Simulation summary

α-cristobalite SiO2(101) with 4.9 single silanols per nm², band of the Si-O stretch of O bonded to Hf and Si (mixed with the Hf-O stretch of O bonded to Hf and Si; one mode per cell) at the reacting site before the step O-Hf(C5H5)(NMe2)2* → O-HfH(C5H5)(NMe2)* + MeN=CH2 (earlier: HfCp(NMe2)3 binds at O-H and loses NMe2 as HNMe2), 1.6 nm² cell by rev-vdW-DF2 (remark: such values missed their lab check in r2SCAN+rVV10) => harm. freq. 1022 1/cm
ordered Hf<sub>0.5</sub>Zr<sub>0.5</sub>O<sub>2</sub> (No. 7), complex of a Si-on-Hf substitution and a Mg-on-Hf substitution, polar orthorhombic phase, Hf and Zr in alternate (001) planes, charge -1, spin 1/2, about C1 symmetry, nucleus: Si with 4 O at 1.60 to 1.69 Å and 1 Zr at 2.94 Å, part of the defect, 3.24 Å from the atom with the most spin by DD-PBE0 on HSE06 geometries (remark: this charge is never the stable one) => integrated spin magnetization in the atom's Voronoi volume -0.001 electrons
homogeneous gas-phase protolytic reaction between Sn(CH<sub>3</sub>O)<sub>2</sub>Cl<sub>2</sub> and CH<sub>3</sub>OH producing Sn(CH<sub>3</sub>O)<sub>3</sub>Cl and HCl by r2SCAN-D4//ωB97X-D3(BJ) => heat of reaction ΔH at 298 K 58.0 kJ/mol
wet-etch step in which aqueous HF<sub>2</sub>⁻ breaks the Si-N bond of the SiCN cluster model SiF<sub>3</sub>-N(CH<sub>3</sub>)SiH<sub>3</sub>, extra explicit waters: 3, etchant: 1 M, mechanism: associative by LC-ωPBE-D3(BJ)/SMD//B3LYP-D4 (remark: this method missed its lab check) => relative Gibbs energy of the pre-reactive complex (25 °C, separated reactants as zero) 30.2 kJ/mol, ΔG‡(TS1) vs. separated reactants (Si–F formation, 25 °C) 37.8 kJ/mol, ΔG(INT1, adduct) at 25 °C relative to separated reactants -7.0 kJ/mol, G(TS2) − G(separated reactants) for H transfer at 25 °C 1.2 kJ/mol, Gibbs energy ΔG of the 2nd intermediate (addition complex) relative to the infinitely separated reactants at 25 °C -23.7 kJ/mol, ΔG(TS3, Si–O formation) vs. separated reactants at 25 °C -10.8 kJ/mol
Ge(100)-2×1 with the dangling bond of every dimer atom saturated by one H, etch step (*Ge)GeI3 → *GeI + GeI2(g) (GeI2 leaving; once the site has reacted with 2 HI), computational cell spanning 1.28 nm² in the surface plane by r2SCAN+rVV10 (remark: this method missed its lab check on desorption; may include the relief of strain in an etched pit) => ΔE<sub>rxn</sub> (to separated products) 1.01 eV, E<sub>des</sub> of the gaseous product 0.71 eV
SiO<sub>2</sub>/GaN(1-100) stack, Si atom (bonded to 3 O at 1.57 to 1.85 Å and 1 N at 1.79 Å; 2.2 Å from the defect's centre; 0.7 Å into the amorphous SiO2 from the interface) at an O vacancy (charge +2; 1.4 Å into the amorphous SiO2 from the interface) in a stack by DFT-HSE06 (remark: one small model of the interface) => IAO partial charge on Si in the ground state 1.71 e
silicon vacancy near the interface of SiO<sub>2</sub> with the two polar faces of 4H-SiC in model 3, 0.6 Å into 4H-SiC from interface 1, the Si face (0001) against SiO<sub>2</sub>, site bonded to 3 C + 1 O by DFT-HSE06 (remark: one site in one model) => total spin magnetic moment (q = -2) 2 μB, minimum O-C distance across the vacancy (q = -2) 3.23 angstrom, maximum Hirshfeld spin moment on a single atom (C), charge state -2 0.52 μB
prereaction complex for gas-phase formation of Ga(OH)<sub>2</sub>F and HF from Ga(OH)F<sub>2</sub> and H<sub>2</sub>O by protonolysis, in the singlet electronic state by r2SCAN-D4//ωB97X-D3(BJ) (remark: not checked against measurements) => 298 K enthalpy referenced to the isolated reactants -94.6 kJ/mol
amorphous In-Zn oxide (In:Zn = 1:1), O atom (neighbours In at 2.10 Å (which has 6 O), In at 2.14 Å (5 O), In at 2.15 Å (6 O); 2.86 Å from the defect) at interstitial H (charge -1; as H on metal; nearest metals Zn at 1.6 Å, In at 1.9 Å, Zn at 2.2 Å, In at 3.2 Å and In at 3.2 Å) by HSE06 on r2SCAN geometries (remark: such values missed their lab check; a learned potential made the glass; usually not the lowest form at this charge) => ¹⁷O NMR quadrupolar coupling parameter C_Q 5.63 MHz, electric-field-gradient (EFG) asymmetry η 0.36
diamond(111), with one H on each top C atom, after replacing 4.6 H per nm² by F, reaction H(surface) + HF(g) → F(surface) + H2(g), simulation cell with a 0.88 nm² cross-section parallel to the surface by r2SCAN+rVV10 (remark: this method missed its lab check on metals) => average ΔE of reaction over the coverage range from zero to the present coverage 0.64 eV, average reaction energy from 1.1 per nm² to this coverage 0.65 eV
vacuum-separated ZrO<sub>2</sub> (110) slab containing 6 cation planes and constructed from the tetragonal structure (space group P42/nmc), hkl in the 3.6 × 3.6 × 5.2 Å cell setting, 1 HF/26 Å² adsorbed on each face by r2SCAN+rVV10 (remark: not checked against measurements; the bare film is only metastable; it may have no barrier to the lower form; sensitive to the arrangement of H; only metastable) => ionization energy shift with respect to the bare film (referenced to the bulk band edge, average of both faces) -0.04 eV
MoP (No. 187), Zn-on-P substitution by optB86b-vdW on r2SCAN geometries (remark: not checked against measurements) => dissolution energy of Zn with elemental bulk Zn and P as reference states 2.12 eV
wet-etch step in which aqueous NH<sub>2</sub>OH, reacting through its O, breaks the Zr-O bond of Zr(OH)<sub>3</sub>-OZr(OH)<sub>3</sub> (cluster model for ZrO<sub>2</sub>), extra explicit waters: 3, etchant: 1 M, path: new group binds to the metal first by ωB97M-V/SMD//B3LYP-D4 (remark: this method missed its lab check; the metal has fewer neighbors than in many solids, so may react far more easily than its film; the metal may hold too few waters; ωB97M-V's barriers on metals are below measured ones; forms with a further bridge, which can be much lower, were left out) => gas-phase electronic energy term in the Gibbs free energy barrier ΔG‡ at 25 °C 78.8 kJ/mol, solvation part of ΔG<sub>act</sub> (continuum model, T = 25 °C) -24.6 kJ/mol, ZPE contribution to ΔG‡ at 25 °C -1.2 kJ/mol, thermal enthalpy component of the free energy barrier at 25 °C -1.8 kJ/mol, −TΔS contribution to ΔG‡ at 25 °C 2.6 kJ/mol
pristine Au(111), N atom (in C2H6N; bonded to 2 C, and to 2 Au of the surface) of the adsorbed product of the step SiMe3(NMe2) → SiMe3* + NMe2*, adsorbate coverage of 0.86 per nm² by RPBE ΔSCF on r2SCAN+rVV10 geometries (remark: its lab check passed, but had no case like this; the real surface's full reconstruction is left out; the product may have lower forms) => E<sub>B</sub>(N 1s) (E<sub>F</sub> = 0, calibrated to one experimental line) 397.45 eV
amorphous In-Zn mixed oxide with a molar In-to-Zn ratio of 1:3, O atom (neighbours Zn at 1.88 Å (which has 4 O), Zn at 1.94 Å (4 O), Zn at 1.97 Å (4 O), Zn at 1.99 Å (4 O)), pristine, quenched model 6, 1 eV broadening, energies calibrated against the measured ZnO peak by r2SCAN with half a core hole (remark: such values missed their lab check; a learned potential made the glass) => O K-edge onset energy (σ = 0.25 Mb) 532.27 eV, E<sub>centroid</sub> (O K-edge XAS, 528–548 eV) 538.91 eV, E<sub>peak</sub> of the O K-edge absorption (single peak) 537.9 eV
Si at the Σ7 (321)/[-111] symmetric tilt GB in bcc W, solute on the W site 0.7 Å away from the interface plane, boundary area of 0.94 nm² per solute atom by DFT-r2SCAN (remark: this method missed its lab check) => energy change on moving the solute from a substitutional site in bulk W to the segregation site -0.38 eV